crystal & symmetry & system & method & remark & result \\
\hline
Ca5In & P4/mmm & neutral vacancy on the calcium sublattice (VCa) (site 2 of 3), 24-atom host supercell & DFT (r2SCAN) & - & near-Fermi-level density of states (DOS, window half-width ≈ 0.4 eV) 0.900 states/eV per atom \\
Al4FeSc2Si2 & I4/mmm & neutral argon in an interstitial position (Ar(i)), 36-atom host supercell & DFT (LDA) & - & near-Fermi-level density of states (DOS, window half-width ≈ 0.4 eV) 0.425 states/eV per atom \\
Cu2CdGeSe2Te2 & Fmm2 & Bi substituting for Te, 1 in 8 & r²SCAN+SOC & - & near-Fermi-level density of states (DOS, window half-width ≈ 0.4 eV) 0.164 states/eV per atom \\
vanadium monosulfide & P-6m2 & indium-for-vanadium substitution (In(V)), 1 in every 18 substituted & hybrid DFT (HSE06) & doubtful: the cell isn't fully relaxed & near-Fermi-level density of states (DOS, window half-width ≈ 0.4 eV) 0.497 states/eV per atom \\
BaCu3O4 & Cmmm & - & DFT (r2SCAN) & - & near-Fermi-level density of states (DOS, window half-width ≈ 0.4 eV) 0.051 states/eV per atom; spin polarisation near the Fermi level 48.54 %; maximum local spin moment 0.567 μB \\
Al6Cu3Ru & P3m1 & - & rSCAN & - & near-Fermi-level density of states (DOS, window half-width ≈ 0.4 eV) 0.207 states/eV per atom \\
In2NTi2 & R-3m & - & DFT-PBEsol & - & near-Fermi-level density of states (DOS, window half-width ≈ 0.4 eV) 0.522 states/eV per atom \\
C3Sn2Zr5 & C2/m & sulfur-for-carbon substitution (SC) (site 2 of 2), 1 in every 9 substituted & DFT (r2SCAN) & - & near-Fermi-level density of states (DOS, window half-width ≈ 0.4 eV) 0.363 states/eV per atom \\
NiPd2 & I4/mmm & neutral vacancy on the nickel sublattice (VNi), 27-atom host supercell & r²SCAN+rVV10 & - & near-Fermi-level density of states (DOS, window half-width ≈ 0.4 eV) 0.992 states/eV per atom; spin polarisation near the Fermi level -60.81 %; maximum local spin moment 1.117 μB \\
calcium iridate & P6322 & - & HSEsol & - & near-Fermi-level density of states (DOS, window half-width ≈ 0.4 eV) 0.351 states/eV per atom \\
As2La2Pt & P63/mmc & phosphorus-for-arsenic substitution (PAs) (6-fold site), 1 in every 12 substituted & DFT (r2SCAN) & - & near-Fermi-level density of states (DOS, window half-width ≈ 0.4 eV) 0.217 states/eV per atom \\
GaIr3Zn2 & Cmmm & - & OFR2 & - & near-Fermi-level density of states (DOS, window half-width ≈ 0.4 eV) 0.462 states/eV per atom \\
Co6Pd & R-3m & nickel-for-cobalt substitution (NiCo) (site 1 of 3), 16.7% Ni-doped & DFT (r2SCAN) & - & near-Fermi-level density of states (DOS, window half-width ≈ 0.4 eV) 0.902 states/eV per atom; spin polarisation near the Fermi level -69.62 %; M_tot per cell 10.37 μB; maximum local spin moment 2.036 μB \\
B2CaNi7Sr2 & C2/m & - & hybrid DFT (HSE06) & - & near-Fermi-level density of states (DOS, window half-width ≈ 0.4 eV) 0.233 states/eV per atom \\
AgLaMg2 & F-43m & yttrium-for-lanthanum substitution (YLa), 1 in every 8 substituted & DFT (LDA) & - & near-Fermi-level density of states (DOS, window half-width ≈ 0.4 eV) 0.627 states/eV per atom \\
GaPd2U & Pnma & - & DFT-PBEsol & - & near-Fermi-level density of states (DOS, window half-width ≈ 0.4 eV) 1.826 states/eV per atom; spin polarisation near the Fermi level 67.55 %; maximum local spin moment 1.939 μB \\